First-principles data

Compound, Space group, Case, Theory, Result
LaScNi2Sn2, "C2/m, no. 12", -, DFT-HSE06, density of states within about 0.4 eV of the Fermi level 0.363 states/eV per atom
NbTi3O8, "Pmm2, no. 25", "neutral Nb antisite on the Ti site (site 1 of 3), 24-site supercell", DFT-PBEsol, density of states within about 0.4 eV of the Fermi level 0.532 states/eV per atom
La5Ti2O12, C2/m, "neutral Ti vacancy, 38-atom cell", DFT-PBEsol, density of states within about 0.4 eV of the Fermi level 1.017 states/eV per atom
Ti4C2GeSn, "P-6m2, no. 187", "In-on-Sn substitution, sublattice concentration 1/4", BEEF-vdW, density of states within about 0.4 eV of the Fermi level 0.450 states/eV per atom
Ca2LaCu4Si4, "Immm, no. 71", "neutral missing Cu atom (3-fold site), 33-site supercell", DFT-r2SCAN, density of states within about 0.4 eV of the Fermi level 0.419 states/eV per atom
Cu2Cr3SbSe8, "R-3m, no. 166", "neutral missing Cu atom, 28-site supercell", r2SCAN+rVV10, density of states within about 0.4 eV of the Fermi level 0.354 states/eV per atom; spin polarisation near the Fermi level 25.65 %; net spin moment of the cell 16.68 μB; largest spin moment on one atom 2.999 μB
LaAuIn5, "P4/mmm, no. 123", "neutral La antisite on the In site (12-fold site), 28-site supercell", r2SCAN+SOC, density of states within about 0.4 eV of the Fermi level 0.405 states/eV per atom
MgY5Sc4, P4/mmm, "neutral Y vacancy (site 3 of 3), 40-atom cell", BEEF-vdW, density of states within about 0.4 eV of the Fermi level 1.582 states/eV per atom